Simulation summary

crystal	symmetry	case	functional	remark	energy of substitution [eV]
CdSnPAs	P1	bismuth substitutional on phosphorus, 1 of 10 replaced	DFT-r2SCAN	-	0.8
CdHg3Se4	I-42m	zinc substitutional on cadmium, 1 of 4 replaced	N12	-	-0.1
cadmium indium selenide (CdIn2Se4)	I4_1/amd	lead substitutional on indium, 1 of 8 replaced	DFT-PBEsol	-	1.0
Au5Sn	R32	indium substitutional on tin, 1 of 4 replaced	OFR2	doubtful: it includes the strain energy of another functional's geometry	-0.4
IrPtNi4Al6	P1	germanium substitutional on aluminum (site 4 of 6), 1 of 18 replaced	r2SCAN+SOC	doubtful: it includes the strain energy of another functional's geometry	1.7
Ga4P3Sb	Amm2	Te substituting for Sb, 1 in 4	DFT-HSE06	doubtful: it includes the strain energy of another functional's geometry	0.5
SrB4O7	Pmn21	Zn substituting for B (site 2 of 2), 1 in 16	DFT-PBEsol	doubtful: the cell isn't fully relaxed	5.8
ZrIrRhIn	I-4m2	cobalt substitutional on iridium, 1 of 8 replaced	DFT-PBEsol	-	0.9
Ga4N2PAs	Amm2	Si substituting for As, 1 in 6	DFT-r2SCAN	doubtful	1.6
Cs4HClBr2	P2/m	tellurium substitutional on chlorine, 1 of 4 replaced	SevenNet-l3i5+D3(BJ) (machine-learned potential)	-	3.1
Ga8N5P3	P3m1	selenium substitutional on nitrogen (site 1 of 5), 1 of 15 replaced	DFT-PBEsol	-	0.6
Ni2Zr2Ge3	P21/m	Au substituting for Ni, 1 in 8	DFT-PBEsol	-	1.2
vysotskite (palladium(II) sulfide)	P4_2/m	bismuth substitutional on palladium (site 3 of 3), 1 of 16 replaced	PET-OMat-S (machine-learned potential)	-	0.5
chalcopyrite copper indium telluride	-	zirconium substitutional on copper, 1 of 8 replaced	DFT-HSE06	doubtful: it includes the strain energy of another functional's geometry	1.5
Y2Rh3Au	R-3m	indium substitutional on gold, 1 of 4 replaced	DFT-HSE06	-	-0.3
Ga8PAs7	I-42m	indium substitutional on gallium (next to 3 As and 1 P), 1 of 16 replaced	PET-OMAD-S (machine-learned potential)	-	0.4